the aqueous cleavage of the Si-Ge bond of SiH3-GeH3 (a cluster model of SiGe) by OH⁻ with N(CH3)4⁺, 3 further explicit waters, etchant at 1 mol/L, its parts already together, associative path | ωB97M-V/C-PCM//B3LYP-D4 (remark: this method missed its lab check) | reactant-complex free energy at 25 °C, referenced to the free reactants 35.8 kJ mol⁻¹ | first transition-state free energy referenced to the reactants at infinite separation (silicon–oxygen bond formation, 25 °C) 39.2 kJ mol⁻¹ | ΔG for forming the first intermediate, an adduct, from the separate reactants at 25 °C -1.4 kJ mol⁻¹ | Gibbs free energy of the second intermediate (bond cleaved, new group on the central atom) relative to the separated reactants at 25 °C -16.4 kJ mol⁻¹ | G_rel of the 3rd TS (H transfer, T = 25 °C, zero at separated reactants) -3.3 kJ mol⁻¹ | G_rel of the product complex (25 °C, reference: infinitely separated reactants) -66.7 kJ mol⁻¹